First-principles data

According to PBE, trigonal WMoSTe$_{3}$ (space group P3m1, trigonal) (-2% biaxial strain in the (0001) plane) has a theoretical energy band gap of 0.47 eV.
According to GW (G0W0@PBEsol), orthorhombic ordered Ge$_{0.5}$Si$_{0.5}$O$_{2}$ (space group Cmmm, orthorhombic) (+2% biaxial strain in the (001) plane) has a theoretical energy band gap of 5.27 eV.
According to PBE, orthorhombic ZrVSiGe (space group Pmm2, orthorhombic) (at 7.5 GPa) has a theoretical energy band gap of 0.00 eV.
According to PBEsol, tetragonal Pb$_{3}$Ti$_{2}$O$_{7}$ (space group I4/mmm, tetragonal) has a theoretical energy band gap of 1.44 eV.
At the revPBE level, orthorhombic Ta$_{2}$O$_{5}$ (space group Pmm2, orthorhombic) shows a theoretical energy band gap of 2.15 eV. Experimentally, Ta2O5 (phase not stated) has a band gap of 3.9 eV.
At the WC level, trigonal Sc$_{2}$InGaO$_{6}$ (space group P$\bar{3}$m1, trigonal) (+1.5% uniaxial strain along [0001]) shows a theoretical energy band gap of 1.91 eV.
At the LDA level, monoclinic ZrWO$_{5}$ (space group Pm, monoclinic) shows a theoretical energy band gap of 0.57 eV.
At the GW (G0W0@PBE) level, cubic Ba$_{2}$TiSnO$_{6}$ (space group Fm$\bar{3}$m, cubic) shows a theoretical energy band gap of 4.73 eV.
At the revTPSS level, trigonal Cd$_{5}$ZnS$_{6}$ (space group P3m1, trigonal) shows a theoretical energy band gap of 1.40 eV.
According to r2SCAN, rhombohedral Hf$_{2}$NbTi$_{2}$C$_{5}$ (space group R3m, rhombohedral) (+1.5% biaxial strain in the (0001) plane) has a theoretical energy band gap of 0.00 eV.
According to HSE06@PBE, monoclinic PbGe$_{3}$S$_{4}$ (space group Pm, monoclinic) has a theoretical energy band gap of 1.29 eV.
At the optB88-vdW level, NbCd (space group Pmma) (+0.5% biaxial strain in the (001) plane) shows a theoretical energy band gap of 0.00 eV.